Simulation summary

KCuNiSe2 (I-4m2); r²SCAN; largest atomic moment: 1.04 μB; magnetisation: 0.00 T; size of the spin polarisation at Fermi level: 0.0 %; lead of parallel spins over the best other order: -25 meV per magnetic atom
Ca4Ni3C18 (P-3m1, trigonal); r2SCAN+rVV10 (remark: the magnetic order is undecided); largest atomic moment: 0.53 μB; magnetisation: 0.03 T; size of the spin polarisation at Fermi level: 14 %